AcZn2VN4(100) surface (I-42m), 10.7 Å film by HSE06 -> E_vac − E_CBM 3.88 eV